1. ordered In0.4Ga0.6P0.8Sb0.2 (P1), neutral In monovacancy (site 1 of 2), 30-atom cell: r²SCAN mean outward shift of the defect site's first shell of neighbours -0.191 Å, largest shift of a host atom 0.284 Å
2. Ta8Cr (I4/mmm), (110) surface, 20.6 Å film: HSE density of states within about 0.2 eV of the Fermi level 0.990 states/eV per atom
3. Sr2Au2Sb (strontium gold antimonide) (Immm), (0 1 0) face, 9.9 Å film: BLYP (remark: doubtful) density of states within about 0.2 eV of the Fermi level 0.342 states/eV per atom
4. 2H-TaSe2, Ru-for-Ta substitution, 1 in 8: PET-OMat-S (machine-learned potential) (remark: doubtful: it includes the strain energy of another functional's geometry) substitution energy 0.69 eV
5. Y5ZrN6 (yttrium zirconium nitride) (C2/m), O-for-N substitution (site 1 of 2), 1 in 18: r2SCAN+D3(BJ) substitution energy -2.53 eV
6. Zr2Pt3Se10 (zirconium platinum selenide) (C2/m), atomically thin sheet, 2 layers: r2SCAN+D3(BJ) ionization energy 5.54 eV
7. hcp Ni, substitutional Cu atom, 1 in 36: r2SCAN+rVV10 density of states within about 0.4 eV of the Fermi level 1.402 states/eV per atom, spin polarisation near the Fermi level -78.14 %, net spin moment of the cell 23.39 μB, largest spin moment on one atom 0.728 μB
8. MgSn2O3 (magnesium tin oxide) (Pmmn), neutral Mg interstitial, 24-atom cell: DD-r2SCANH theoretical widest gap near the Fermi level 1.728 eV, theoretical gap between filled and empty levels 1.728 eV
9. TiNb2WC2 (titanium niobium tungsten carbide) (Pm), neutral W monovacancy (site 2 of 2), 24-atom cell: rev-vdW-DF2 density of states within about 0.4 eV of the Fermi level 0.644 states/eV per atom
10. Ga2AlB2As5 (Cm), Te-for-B substitution (site 1 of 2), 1 in 12: GGA-PBEsol (remark: doubtful) substitution energy 2.04 eV
11. ordered PbSnS1.5Te0.5 (P-1), (1 0 0) face, 20.7 Å film: optPBE-vdW (remark: doubtful: the cells may differ in a second way, such as a distortion that only some of them made, so their differences needn't come from the stated change) ionization energy 4.67 eV
12. Ba3Bi2S8 (barium bismuth sulfide) (P-3m1): r²SCAN energy of formation -1.06 eV/atom